Computed values

crystal	system	theory	remark	result
clean ruthenium (0001) surface	reaction Ru(tmm)(CO)3 → Ru(tmm)(CO)2* + CO* (Ru(tmm)(CO)3 = tricarbonyl(trimethylenemethane)ruthenium) at a full inhibitor layer of ethanethiol (bound by EtSH → C2H5S* + ½ H2; 6.3 per nm²), less one molecule per cell,, cell footprint 1.57 nm²	r2SCAN+rVV10	the inhibitors move aside, over an unknown barrier	shorter reacting Ru-C distance at the transition state 1.87 Å; longer reacting Ru-C distance at the transition state 2.56 Å; distance between the two reacting ruthenium atoms at the transition state 2.90 Å
clean tungsten (110) surface	reaction Ru(tmm)(CO)3 → Ru(tmm)(CO)2* + CO* (Ru(tmm)(CO)3 = tricarbonyl(trimethylenemethane)ruthenium) at a full inhibitor layer of (dimethylamino)trimethylsilane (bound by SiMe3(NMe2) → SiC5H14N* + ½ H2; 2.0 per nm²), cell footprint 1.48 nm²	r2SCAN+rVV10	the inhibitors move aside, over an unknown barrier	length of the reacting Ru–C bond in the transition-state structure 1.93 Å; length of the reacting Ru–W bond in the transition-state structure 3.61 Å; length of the reacting C–W bond in the transition-state structure 2.77 Å
bare Cu(111)	reaction Ru(tmm)(CO)3 → Ru(tmm)(CO)2* + CO* (Ru(tmm)(CO)3 = tricarbonyl(trimethylenemethane)ruthenium) at a full inhibitor layer of benzenethiol (bound by PhSH → C6H5S* + ½ H2; 5.4 per nm²), less one molecule per cell,, 1.48 nm² cell	r2SCAN+rVV10	the inhibitors move aside, over an unknown barrier	length of the reacting Ru–C bond in the transition-state structure 2.53 Å; length of the reacting C–Cu bond in the transition-state structure 1.86 Å